We ran r2SCAN meta-GGA on I1 In1 (Cmcm) and found that its lowest q = 0 optical phonon frequency ν<sub>opt</sub> (minus sign if imaginary) is 17.93 1/cm.
We ran HSE06 hybrid DFT on TiTaNbIr (F-43m) (-1% biaxial strain in the (001) plane) and found that its lowest q = 0 optical phonon frequency ν<sub>opt</sub> (minus sign if imaginary) is 156.9 1/cm.
When Ga2 In3 P3 Sb2 (R3m) is calculated with r2SCAN meta-GGA, the lowest q = 0 optical phonon frequency ν<sub>opt</sub> (minus sign if imaginary) is 26.96 1/cm.
We ran GGA-PBEsol on Ge1 Li1 P1 (R3m) and found that its lowest q = 0 optical phonon frequency ν<sub>opt</sub> (minus sign if imaginary) is 167.5 1/cm.
When Cd1 S1 (P3<sub>1</sub>21) is calculated with r2SCAN meta-GGA, the lowest q = 0 optical phonon frequency ν<sub>opt</sub> (minus sign if imaginary) is 31.78 1/cm.
When Mg3Zr (P4/mmm) is calculated with PET-OMAD-S (machine-learned potential), the lowest q = 0 optical phonon frequency ν<sub>opt</sub> (minus sign if imaginary) is 132.2 1/cm.
When N1 Sc2 (P6<sub>3</sub>mc) (+3.6% biaxial strain parallel to (11-20)) is calculated with r2SCAN meta-GGA, the lowest q = 0 optical phonon frequency ν<sub>opt</sub> (minus sign if imaginary) is 45.52 1/cm.
When Ti2Pt2S6TeSe (Cm) is calculated with r2SCAN+D3(BJ), the lowest q = 0 optical phonon frequency ν<sub>opt</sub> (minus sign if imaginary) is 83.64 1/cm.
We ran GGA-PBEsol on Cd1 Co2 P2 (I4/mmm) (+1.5% biaxial strain parallel to (100)) and found that its lowest q = 0 optical phonon frequency ν<sub>opt</sub> (minus sign if imaginary) is 109.2 1/cm.
When Ba2MgSbO6 (Fm-3m) is calculated with GGA-PBEsol, the lowest q = 0 optical phonon frequency ν<sub>opt</sub> (minus sign if imaginary) is 115.1 1/cm.
When K2SeCl4 (I4/mmm) is calculated with r2SCAN meta-GGA, the lowest q = 0 optical phonon frequency ν<sub>opt</sub> (minus sign if imaginary) is 52.86 1/cm.
We ran GGA-PBEsol on As3 Ga4 In1 N2 (R3m) (at 6 GPa) and found that its lowest q = 0 optical phonon frequency ν<sub>opt</sub> (minus sign if imaginary) is 18.54 1/cm.
When Ca2 O4 Pd1 (Cmmm) is calculated with r2SCAN meta-GGA, the lowest q = 0 optical phonon frequency ν<sub>opt</sub> (minus sign if imaginary) is 132.1 1/cm.
We ran r2SCAN meta-GGA on Li2MoOF5 (Cm) and found that its lowest q = 0 optical phonon frequency ν<sub>opt</sub> (minus sign if imaginary) is 171.5 1/cm.
When Br2 Ga1 I1 (P-1) (at 2 GPa) is calculated with rVV10, the lowest q = 0 optical phonon frequency ν<sub>opt</sub> (minus sign if imaginary) is 37.65 1/cm.
When Au1 Ca1 N1 (P4<sub>2</sub>/mmc) is calculated with GGA-PBEsol, the lowest q = 0 optical phonon frequency ν<sub>opt</sub> (minus sign if imaginary) is -222.2 1/cm.